Formula; System; Functional; Remark; Base-10 logarithm of the uptake rate on Ru(0001) relative to SiO2 at 250 °C; Base-10 logarithm of the uptake rate on Ru(0001) relative to SiO2 at 400 °C; Base-10 logarithm of the uptake rate on Ru(0001) relative to SiO2 at 550 °C
bare Ru(0001) versus amorphous SiO2 with 4.1 OH per nm²; "initial uptake of MoCl5 after the inhibitor acetylacetone (enol) (100 Pa; a layer with a one-molecule gap in each cell wherever it stays), precursor at 10 Pa"; transition-state theory on optB88-vdW//r²SCAN+rVV10 (no better than guessing on published processes); "r2SCAN+rVV10 missed its lab check on sticking probabilities; first steps on ideal surfaces, not a film's selectivity; one patch of a glass that a learned potential made; the slab has a lower form; this approach missed its lab check on selectivity; uptake on Ru(0001) may be too high; uptake on SiO2 may be too low"; 0.0; 0.4; 1.0